DFT results

[DFT-r2SCAN] UOsPN (space group P4/nmm, #129): maximum local moment m_max = 1.44 μ_B, magnetization = 0.33 T, absolute spin polarisation at the Fermi level = 56 %, FM stabilisation energy against the most favourable competing order = 44 meV per magnetic atom
[r2SCAN+U] FeCl2 (space group C2/m, #12) (remark: the magnetic order is undecided): maximum local moment m_max = 3.63 μ_B, magnetization = 0.00 T, FM stabilisation energy against the most favourable competing order = 0.0 meV per magnetic atom; vs expt.: FeCl2 (hexagonal, R-3m): ordered moment = 4.4 μB (for Fe, neutron diffraction); FeCl2 (phase not stated): saturation magnetisation = 0.758 T (single crystal, along c, 1.3 K, field-induced saturation of a metamagnet)